{"formula": "diamond(111), with one H on each top C atom", "case": "reaction C-H* + HfCl4 → C-HfCl3* + HCl (ligand exchange on a hydrogen-ended surface), 0.88 nm² cell", "xc": "r²SCAN+rVV10", "Hf-C internuclear distance across the new bond in the optimized product structure [Å]": 2.31}